- Ni₆BSn₂ (space group Fm3̄m, #225): PBEsol bulk modulus K 189 GPa
- Sc₂TeSe (space group P6₃/mmc, #194): PBEsol bulk modulus K 82 GPa
- HgMgCd₄Se₅Te (space group Cm, #8): PET-OMat-S (machine-learned potential) bulk modulus K 42 GPa
- Ti₃ZrB₄ (space group Pmm2, #25): PET-OMat-S (machine-learned potential) bulk modulus K 179 GPa